Calculated properties

[HSE] IrAsS (space group Pmn21): calculated direct band gap = 2.328 eV, median of the energy distribution of optical transitions = 5.089 eV
[SevenNet-l3i5 (machine-learned potential)] Ti3SiB (space group Cmcm): isotropic shear modulus μ (Hill approximation) = 58.72 GPa, Young's modulus (Voigt–Reuss–Hill average) = 153.8 GPa, νH = 0.309, longitudinal acoustic velocity (polycrystalline average) = 7.072 km/s, polycrystalline transverse sound velocity = 3.716 km/s, Debye temperature derived from elastic moduli = 510.3 K